1. (010)-oriented Hf1 O4 Zr1 surface in P2₁/c, t_film = 9.8 Å: PBE0@PBE conduction band minimum below the vacuum level 2.52 eV
2. C1 Si3 in P4̄m2, neutral carbon-on-silicon antisite (C_Si) (next to 2 C), biaxial ε∥ = +1.2% on (001), 32 atoms/cell: GFN1-xTB (tight binding) DOS near EF (about ±0.4 eV) 0.199 states/eV per atom